Calculated properties

- Li9Si2 (space group R-3m): PBE ρ 1.18 g/cm³, formation energy ΔEcp relative to the most competing phases 22 meV atom⁻¹, energy of cohesion 2.33 eV/atom, DOS(EF) 0.32 per eV per atom